Computed values

[r2SCAN] amorphous indium-zinc oxide (1:1 In:Zn), O atom (bonded to 2 In and 2 Zn; 3.20 Å from the defect) at an O vacancy with one H 4.1 Å away (charge -1; as H on metal; the missing O was bonded to 2 In and 2 Zn; the metals nearest to the vacant site are Zn at 1.6 Å, In at 1.8 Å, In at 2.5 Å, In at 3.1 Å and Zn at 3.3 Å) (remark: not checked against measurements; a learned potential made the glass; metals trap two of the electrons, and in HSE06 such forms are almost never as stable as charge +1; without the cell's charged background, about 0.2 eV higher per unit of positive charge; with the core hole its sign may differ): initial-state contribution to the O 1s binding energy shift from the average over O atoms in the defect-free film = 0.20 eV, defect-induced initial-state shift in the O 1s binding energy of the same atom = -0.01 eV
[r2SCAN] amorphous In-Zn oxide (In:Zn = 1:5), O atom (bonded to 2 In and 2 Zn; 3.21 Å from the defect) at an O vacancy (charge +2; the missing O was bonded to 2 In and 2 Zn; nearest metals In at 2.2 Å, Zn at 2.2 Å, In at 2.4 Å, Zn at 2.5 Å and Zn at 3.2 Å) (remark: such values missed their lab check; a learned potential made the glass; the structure isn't a minimum in HSE06): ¹⁷O quadrupole coupling C_Q (eQV_zz/h) = 4.67 MHz, quadrupolar asymmetry parameter ηQ = 0.54